Computed values

r²SCAN ΔSCF on r²SCAN+rVV10 geometries gives a C atom (bonded to O, and to Ga of the surface) of intact adsorbed CO on bare (110) face of In<sub>0.5</sub>Ga<sub>0.5</sub>As (surface concentration Γ = 0.69 nm⁻²) (remark: not checked against measurements; the alloy is an ordered stand-in) an initial-state part of the C 1s shift (relative to C bonded to O in gaseous CO) of 1.45 eV.